FeIrLaSi2 (space group I-4m2), (100) surface, 8.1 Å film by HSE06 hybrid DFT (remark: doubtful: it includes the strain energy of another functional's geometry) → surface energy 1.1 J/m²
Ag6Ga8In (space group R-3), neutral In-on-Ga antisite (InGa) (10-fold site), 30-atom cell, from the pure elements by PET-MAD-S 1.6 (machine-learned potential) → formation energy 0.1 eV
Al4NbRu5 (space group P4/mmm), (110) surface, 4.3 Å film by DFT (PBEsol) → density of states within about 0.2 eV of the Fermi level 1.300 states/eV per atom
CrFe2Pd2Pt (space group C2/m) by PET-OMat-S (machine-learned potential) → volume 14 Å³ per atom
C2SiW (space group R3m), (11-20) surface, 6.2 Å film by PET-OMat-S (machine-learned potential) → surface energy 1.9 J/m²
NbW2Mo4 (space group Fmmm), (100) surface, 4.7 Å film by HSE06 hybrid DFT → calculated band gap 0.0 eV
Fe4Sn6Y, (001)-oriented slab, about 9 Å thick (on the ordered crystal's own axes), with Pb for the outermost Sn by r2SCAN meta-GGA (remark: doubtful) → work function 4.1 eV
LiSrBO3 (space group P21/c), Si substituting for B, 1 in 4 by HSE06 hybrid DFT → lattice constant a 6.715 Å, lattice constant b 6.805 Å, lattice constant c 7.811 Å, mean distance from the doped site to its 3 nearest neighbours 1.613 Å, change in volume per atom 4.907 %
Fe2O8Ti3 (space group C2/m) by HSE06 hybrid DFT → magnetic moment 0.6 μB per atom
Fe3RuTa2 (space group P6_3/mmc), (10-10) surface, 12.4 Å film by r2SCAN meta-GGA → work function 4.4 eV
Ge9Pd25 (space group P-3) by HISS → density of states within about 0.4 eV of the Fermi level 0.309 states/eV per atom
AgBa2In2 (space group C2/m) by DFT (PBEsol) → formation energy -0.4 eV per atom
Ga2Mo2Ti (space group P4/mbm), (100) surface, 13.3 Å film by r2SCAN+SOC (remark: doubtful: it includes the strain energy of another functional's geometry) → surface energy 2.8 J/m²
La3NbO7 (space group Cmcm), Ca atom occupying a La lattice site (CaLa) (4-fold site), 16.7% Ca by r2SCAN meta-GGA → lattice constant a 11.12 Å, lattice constant b 7.600 Å, lattice constant c 7.741 Å, mean distance from the doped site to its 4 nearest neighbours 2.410 Å, change in volume per atom -0.723 %
BaCu3Ni2 (space group Cmcm), Mn atom occupying a Ni lattice site (MnNi), 1 in 8 by r2SCAN meta-GGA → lattice constant a 10.23 Å, lattice constant b 8.068 Å, lattice constant c 4.890 Å, mean distance from the doped site to its 8 nearest neighbours 2.507 Å, change in volume per atom 2.123 %
ordered SrPd2P1.5Sb0.5 (space group P-4m2), Cd atom occupying a Sb lattice site (CdSb), 1 in 4 by r2SCAN meta-GGA → substitution energy 0.2 eV